Calculated properties

According to optB88-vdW, a two-dimensional structure of Hf₂SSe₃ in C2/m, no. 12 (2 layers) has an electron affinity of 5.27 eV.

At the r2SCAN level, a Nb_Ti⁰ center in TiNb₂TaC₄ in P2/m, no. 10 (32-atom cell, from the pure elements) shows an E_form of 0.90 eV.

At the PBEsol level, Zn4TeS3 in P-43m shows an ω_max(Γ) of the simulation cell of 290.6 cm⁻¹ and a ZnTe–ZnS mixing energy (F4̄3m endmembers as reference) of 51.61 meV per atom.

At the PBE+D4 level, a two-dimensional structure of In₂Te₃ in R3̄m, no. 166 (2 layers) shows a cleaving energy of 0.54 J/m^2.